Computed values

formula  system  functional  remark  C_Q(¹⁷O) [MHz]  ηQ
a-GaZnO (Ga:Zn = 1:1)  O atom (bonded to 2 Ga and 1 Zn; to 2 Ga and 2 Zn without the defect; 2.68 Å from the defect) at interstitial H (charge +1; as a hydroxyl; nearest metals Zn at 2.3 Å, Zn at 2.4 Å, Zn at 2.4 Å, Zn at 2.6 Å and Ga at 3.6 Å)  r²SCAN  such values missed their lab check; a learned potential made the glass  5.49  0.43